First-principles data

- RbMgAs3O6 [R3, rhombohedral]: GGA-PBEsol bulk modulus K 20 GPa
- K2TlGaSe6 [Cm, monoclinic]: PET-OMAD-S (machine-learned potential) bulk modulus K 17 GPa
- ScPdSn [F-43m, cubic]: rev-vdW-DF2 bulk modulus K 99 GPa
- BaMg3Te4 [Pm-3m, cubic]: GGA-PBEsol bulk modulus K 41 GPa
- W6MoRh [Cmmm, orthorhombic]: SevenNet-l3i5 (machine-learned potential) bulk modulus K 289 GPa
- Ta4CN3 [Pmm2, orthorhombic]: GGA-PBEsol bulk modulus K 346 GPa
- Mg2CdS2Se [Cmc21]: GGA-PBEsol bulk modulus K 55 GPa
- Rh3AgGa2 [P2/m, monoclinic]: GGA-PBEsol (remark: doubtful: it relaxed to a cell whose proportions differ from the given one's by over 8%) bulk modulus K 203 GPa
- MoAgNi2 [Pmm2]: GGA-PBEsol bulk modulus K 214 GPa
- ScAgS2 [P-421m, tetragonal]: GGA-PBEsol bulk modulus K 81 GPa
- Zn6Te5O [P31m]: GGA-PBEsol bulk modulus K 58 GPa
- Ge3N2O3 [Cmcm, orthorhombic]: MACE-MPA-0 (machine-learned potential) bulk modulus K 142 GPa
- Ag2ZnPbSe4 [I-4, tetragonal]: PET-OMAD-S (machine-learned potential) bulk modulus K 51 GPa
- MgTiAuCu [F-43m, cubic]: rVV10 bulk modulus K 109 GPa
- AuBiW2O8 [I-4]: GGA-PBEsol bulk modulus K 91 GPa
- Hf6AuSn [Pm-3, cubic]: GGA-PBEsol bulk modulus K 129 GPa
- TaNbAsP3 [Cm, monoclinic]: MACE-MPA-0 (machine-learned potential) bulk modulus K 161 GPa
- Au3PSSe3 [Cm, monoclinic]: GGA-PBEsol bulk modulus K 39 GPa
- Nb4B2SnGe [P-6m2, hexagonal]: GGA-PBEsol bulk modulus K 179 GPa
- Fr2KYBr6 [Fm-3m, cubic]: LDA+SOC bulk modulus K 20 GPa
- Ta4GaInC2 [P-6m2]: PET-OMat-S (machine-learned potential) bulk modulus K 178 GPa
- BeHg2ZnS4 [P3m1, trigonal]: GGA-PBEsol bulk modulus K 67 GPa
- Ta4W3 [I4/mmm, tetragonal]: r²SCAN bulk modulus K 248 GPa
- Li4SrN2 [I41/amd]: PET-OMAD-S (machine-learned potential) bulk modulus K 57 GPa